Computed values

methylated amorphous SiO₂ with 2.8 × 10¹⁴ Si-CH₃/cm² and 1.4 × 10¹⁴ OH/cm² (SiOCH model), reaction O-H* + CoCp2 → O-Co(C5H5)* + CpH (CoCp2 = bis(cyclopentadienyl)cobalt), A = 1.45 nm², P = 10 Pa by transition-state theory on r²SCAN+rVV10 (remark: not checked against measurements; its electronic state is in doubt; one patch of a glass that a learned potential made; the slab may have a lower form) -> activation energy from the local Arrhenius slope for gaseous product desorption at 250 °C 1.11 eV, log10 of the frequency factor for desorption of the gaseous product in s⁻¹ at 250 °C 19.2, base-10 logarithm of the product desorption rate constant in s⁻¹ at 250 °C 8.4
a-MoO₃ with 4.1 OH/nm² (Mo native oxide model), MoCl5 adsorbed on a full inhibitor layer of aniline (bound by aniline + OH* → C6H6N* + H2O; 2.7 per nm²), less one molecule per cell,, simulation cell cross-section 1.46 nm² by transition-state theory on r²SCAN+rVV10 (remark: not checked against measurements; one patch of a glass that a learned potential made; with estimated vibrations) -> Arrhenius desorption activation energy of the intact molecule at 400 °C 1.72 eV, log10(A_des / s⁻¹) for molecular desorption at 400 °C 17.4, log10(k_des/s⁻¹) for molecular desorption at 250 °C 0.7, log10(k_des/s⁻¹) for molecular desorption at 400 °C 4.5, log10(k_des/s⁻¹) for molecular desorption at 550 °C 6.8
TiO₂(101) (anatase, clean surface), ordered monolayer of the amine C12H27N (R-NH2 → RNH2*, R = dodecyl) by optB88-vdW on rev-vdW-DF2 geometries (remark: this kind of calculation missed its lab check) -> grafting density σ with minimum energy per molecule (σ = 2.58, 3.45 or 5.17) 2.58 molecules/nm²
the gas-phase dissociation Fe(chd)(CO)2⁺ → Fe(chd)(CO) + CO⁺, chd: 1,3-cyclohexadiene by ωB97M-V//ωB97X-D3(BJ) (remark: not checked against measurements; the double hybrid and the other functionals disagree; spin-contaminated) -> energy change on dissociation at 0 K 9.18 eV
bare copper(111), reaction Hf(NMe2)4 → Hf(NMe2)3* + NMe2* (Hf(NMe2)4 = tetrakis(dimethylamido)hafnium) at a full inhibitor layer of pyrrole (bound by pyrrole → C4H4N* + ½ H2; 4.0 per nm²), A = 1.48 nm², P = 10 Pa by transition-state theory on r²SCAN+rVV10 (remark: not checked against measurements; the inhibitors move aside, over an unknown barrier; with estimated vibrations) -> log10 of the prefactor of the reaction from the adsorbed state in s⁻¹ at 250 °C 9.9, log10 of the rate constant from the adsorbed state in s⁻¹ at 250 °C 1.7
Co (Fm3̄m), free-standing [110] nanowire (d = 0.61 nm), 7 atoms/cell by DFT-PBEsol (remark: a lower magnetic state may have been missed) -> largest atomic moment, m_max 1.79 Bohr magnetons, lowest signed atom-resolved magnetic moment (positive along the largest moment) 1.66 Bohr magnetons, net total of the atom-resolved magnetic moments (7-atom cell) 12.34 Bohr magnetons
Si(100)-2×1:H, with a single H on every dimer atom, RuO4 adsorbed, A = 1.18 nm², P = 10 Pa by transition-state theory on r²SCAN+rVV10 (remark: not checked against measurements; a lower, reacted state exists; an electron probably moves on adsorption) -> base-10 logarithm of the equilibrium fractional coverage of the intact adsorbate at 250 °C, without reactions -8.5
bare monoclinic HfO2(-111), reaction Hf* + 2 In(CH3)3(g) → [2 In in Hf's place, with 2 CH3 adsorbed]* + Hf(CH3)4(g) at a top Hf atom (originally bonded to 6 O), 1.31 nm² cell by RPBE//r²SCAN+rVV10 (remark: not checked against measurements) -> energy change of the conversion reaction 3.75 eV
gas-phase reaction SiF3(OEt) → SiF3(OH) + C2H4 by transition-state theory on PBE0-D3(BJ) (remark: not checked against measurements) -> log10 k∞ (s⁻¹) at 200 °C -13.2, log10 k∞ (s⁻¹) at 300 °C -8.5, log10 k∞ (s⁻¹) at 400 °C -5.2
the reaction CH3C(CH)CHC(CH2)CH2* + O* → CH3C(C)CHC(CH2)CH2* + OH* on Ru(10-15) by harmonic transition-state theory on RPBE//rev-vdW-DF2 -> log10 of the forward rate coefficient in s⁻¹ per surface site at 200 °C, for unit coverages of the reactants 0.2, log10 of the forward rate coefficient in s⁻¹ per surface site at 300 °C, for unit coverages of the reactants 2.4, log10 of the forward rate coefficient in s⁻¹ per surface site at 400 °C, for unit coverages of the reactants 4.0, log10 kb (s⁻¹ per site, unit coverages) at 300 °C 0.7
elementary step AlBrI₂* + * → AlI₂* + Br* on Al₃Ti(110) with Al termination by RPBE//rev-vdW-DF2 -> activation energy (Ea) relative to the adsorbed reactant state 0.08 eV, transition-state energy relative to the gas-phase reactant -1.26 eV
the Σ11 (441)/(-2-25)[1-10] asymmetric tilt grain boundary in CsCl-type IrAl by DFT-r2SCAN (remark: not checked against measurements) -> W_sep 3.29 J m⁻²
borophosphosilicate glass with three B and two P to 14 Si (modelled as Si28B6P4O75), reaction P-O + NH3 → P-NH2 + H-O of one molecule with one P-O bond, at one 1.58 Å bond picked for a low transition state and for a low product, with the attacked P bonded to 4 O, and the leaving O to 1 P and 1 Si at an angle of 122° to the bond, at the transition state by r²SCAN+rVV10 (remark: the glass is a bond-switching model) -> QTAIM charge of the attacked P center 3.61 e, Bader charge of the leaving oxygen -1.51 e, partial charge (Bader) on the molecule's N -1.47 e, net Bader charge on the transferring H 0.57 e
diamond (C), sulfur at a substitutional site (SC), N_defect = 1e20 cm^-3, charge state +2, free-carrier scattering omitted by r²SCAN + T-matrix and Boltzmann transport (remark: this method missed its lab check on dopants that give free carriers) -> lattice thermal conductivity at 300 K with a boundary scattering length of 20 nm 65.9 W m⁻¹ K⁻¹, lattice thermal conductivity at 300 K with a boundary scattering length of 100 nm 194 W m⁻¹ K⁻¹, lattice thermal conductivity at 300 K with a boundary scattering length of 1000 nm 470 W m⁻¹ K⁻¹
a-GaZnO (Ga:Zn = 2:1), O atom (bonded to 3 Ga; 3.91 Å from the defect) at interstitial H (charge +1; as a hydroxyl; nearest metals Ga at 2.2 Å, Ga at 2.3 Å, Ga at 2.6 Å, Ga at 2.8 Å and Ga at 3.4 Å) by DFT-r2SCAN (remark: such values missed their lab check; a learned potential made the glass) -> electric quadrupole coupling constant C_Q of the O-17 nucleus 6.07 MHz, quadrupolar asymmetry 0.36
In-Ga-Zn oxide (amorphous, 1:4:1 metal atomic ratio), Zn atom (bonded to 4 O; 3.84 Å from the defect) at an O vacancy holding one H (charge -1; as H on metal; the missing O was bonded to 1 In and 2 Ga; nearest metals Ga at 1.5 Å, In at 1.6 Å, Ga at 2.3 Å, Ga at 3.3 Å and Zn at 3.6 Å) by DFT-r2SCAN (remark: such values missed their lab check; a learned potential made the glass; metals trap two of the electrons, and in HSE06 such forms are almost never as stable as charge +1) -> ⁶⁷Zn quadrupolar coupling constant C_Q 29.3 MHz, quadrupolar asymmetry 0.73
bromellite (BeO), fluorine interstitial defect (Fᵢ), μi = μi(pure element) for every species by DFT-HSE06 (remark: a lower state may be missing; not checked against measurements) -> formation energy ΔEf with the Fermi level at the center of the bandgap 2.09 eV, favoured charge state with the Fermi energy at the middle of the band gap -1 e, defect formation energy ΔHD,q (q = +1, EF = EV) 0.27 eV, defect formation energy ΔHD,q (q = -1, EF = EV) 6.87 eV
wurtzite AlN with 8.33% Ca and 8.33% Hf on the cation sublattice, zero pressure, one Al₄₀Ca₄Hf₄N₄₈ SQS by r²SCAN+rVV10 -> average QTAIM atomic charge of Al 2.49 e, average QTAIM atomic charge of Ca 1.43 e, average QTAIM atomic charge of Hf 2.33 e, average QTAIM atomic charge of N -2.39 e
Zr on Mo's site beside a vacancy of S in free-standing monolayer 2H-MoS2 by r²SCAN+rVV10 (remark: such values missed their lab check) -> (+/0) donor level above the valence band -0.22 eV, (+/0) donor level below the conduction band 1.99 eV, (+1/0) charge transition level relative to the vacuum level -6.38 eV, (0/-) acceptor level above the valence band 0.73 eV, (0/-) acceptor level below the conduction band 1.03 eV, (0/-1) charge transition level relative to the vacuum level -5.43 eV
gaseous SeH(SiH3), name: hydrido(silyl)selenium by ωB97M-V//ωB97X-D3(BJ) -> Se 4p contribution to the orbital from which the electron is removed in vertical ionisation 92 %, H 1s contribution to the orbital from which the electron is removed in vertical ionisation 7 %, rms radius of the hole orbital for vertical ionization 1.6 Å
SnF₄ (001) surface, ligand transfer F* + SiHCl(CH3)2 → Cl* + SiHF(CH3)2, which hands Cl to a top Sn atom (originally bonded to 6 F), 1.65 nm^2 surface supercell by HSE06-D3(BJ)//r²SCAN+rVV10 (remark: not checked against measurements) -> pre-reaction adsorption energy, negative for a bound state -0.28 eV, net reaction energy including product desorption, relative to the separated reactants -0.73 eV, reaction energy to the adsorbed products, referenced to the separated reactants, excluding desorption -1.20 eV, reaction energy of the product desorption step 0.47 eV
amorphous In-Ga-Zn oxide (In:Ga:Zn = 1:1:2), Zn atom (bonded to 4 O; 2.60 Å from the defect) at interstitial H (charge +1; as a hydroxyl; nearest metals Ga at 2.3 Å, Zn at 2.4 Å, Zn at 2.5 Å, Zn at 2.6 Å and In at 3.1 Å) by LAK on r²SCAN geometries (remark: such values missed their lab check; a learned potential made the glass) -> ⁶⁷Zn quadrupolar coupling constant C_Q 31.0 MHz
Si at the coincidence interface of Mo(110) with bcc Ta(110), one solute atom per 0.63 nm², matched at 9:8 surface cells, rotated by 19.5°, Ta strained by 1.1% and 1.1% by DFT-r2SCAN (remark: not checked against measurements; an idealized interface, with no sites tried inside the Ta; an atom of the conductor has entered the other material) -> segregation energy at the most stable site, relative to a substitutional site in bulk Mo (negative = favorable segregation) -0.97 eV
polar Pca2₁ phase of Hf₀.₅Zr₀.₅O₂ with 12.5 cat.% B and compensating vacancies on 3.12% of O sites, zero pressure, one Hf₁₄Zr₁₄B₄O₆₂ SQS by DFT-r2SCAN (remark: not checked against measurements) -> computed band gap (counting any defect levels) 4.12 eV
CoAl (Pm3̄m), unsupported 1.2-nm-thick nanosheet with (110) faces, made, slab of 6 atomic layers, ordered H adlayer (8.9 atoms/nm²) on the top surface, 300 K, transport along [11̄0] by RPBE on rescaled PBEsol geometries (remark: not checked against measurements) -> ballistic electrical conductance per unit transverse length 6.39 G₀/nm, Sharvin conductance per unit cross section GSh/A 0.406 ×10¹⁵ S/m², Sharvin conductance per unit area relative to the bulk value 0.970, σ/σ_bulk (same constant τ) 0.786, fraction of the adsorbate-free film's ballistic conductance along the same lattice direction 0.989
second intermediate in the aqueous cleavage of the Si-O bond of Si(CH3)(OH)2-OH (a cluster model of a low-k organosilicate) by HF, 3 further explicit waters, etchant at 1 mol/L, associative path; at this point: adduct by ωB97M-V/SMD//B3LYP-D4 -> Wiberg bond index of the Si–O bond to the leaving group 0.70, charge of the central Si in Knizia's intrinsic atomic orbital scheme 1.84 e, IAO atomic charge on the departing O atom -0.88 e, new-bond Si–F Wiberg index 0.51
free-standing (001) nanosheet of β-Ga₂O₃ (C2/m) containing 6 layers of cations, indexed on a 12.2 × 3.0 × 5.8 Å cell, 2×1 cell, with 1 × (O replaced by 2 Cl) on each face per 37 Å² cell by one-shot HSE06 on r²SCAN+rVV10 orbitals and geometries (remark: this method missed its lab check; the k-mesh can miss a band edge) -> depth of the bulk valence band maximum below the average of the two surface vacuum levels 8.74 eV
wurtzite CoO(0001) with 5.7 bridging OH per nm² (a model of cobalt's native oxide), reaction O-H* + Ru(EtCp)2 → O-Ru(EtCp)* + EtCpH (Ru(EtCp)2 = bis(ethylcyclopentadienyl)ruthenium) at a full inhibitor layer of acetylacetone (enol) (bound by Hacac + OH* → C5H7O2* + H2O; 2.8 per nm²), less one molecule per cell,, 1.40 nm² cell by HSE06-D3(BJ)//r²SCAN+rVV10 (remark: not checked against measurements; an unconfirmed saddle; other bonds change too) -> ETS relative to the separated reactants 2.58 eV, Ea from the adsorbed state 3.45 eV, transition-state destabilization by the inhibitor (positive if raised), inhibited minus uninhibited surface at their respective best sites 1.41 eV
Ab Bc-stacked BN bilayer at 0° twist, out-of-plane pressure of 1 GPa, stacking labeled bottom to top, anions in uppercase by HSE06 on r²SCAN+rVV10 geometries (remark: not checked against measurements) -> ΔV (electrostatic potential averaged over atomic sites, top layer − bottom layer) 132.7 mV
anatase cell of 8 TiO₂ units with Be occupying 1 of the Ti sites and 1 of the interstitial sites, stress-free P1 structure, lowest-energy arrangement identified by HSE06 on r²SCAN+rVV10 geometries (remark: not checked against measurements) -> computed band gap 3.50 eV
substrate-free SnO₂ film (tetragonal rutile, P42/mnm) with (110) orientation and 4 layers of cations, 2 × (NH in place of O) per 43 Å² on each face, 2×1 supercell by PBEsol on r²SCAN+rVV10 geometries (remark: not checked against measurements) -> surface energy (mean of both faces, relative to the crystal and free NH3 and H2O at 0 K) 1.26 J m⁻², energy relative to the bulk rutile (P42/mnm) phase and free NH3 and H2O at 0 K 423.6 meV per cation, reaction energy relative to the bare film per O replaced by NH, with NH₃ consumed and H₂O released (negative if favorable) 0.170 eV
coincidence interface of Si-terminated CoSi2(111) with N-terminated wurtzite AlN(000-1), 9:13 coincidence cell, rotation angle 13.9°, AlN strained by 0.7% and 0.7% by RPBE (remark: the same calculation in r2SCAN missed its lab check; an idealized interface) -> W_sep (each side retains its interfacial atoms) 2.67 J m⁻²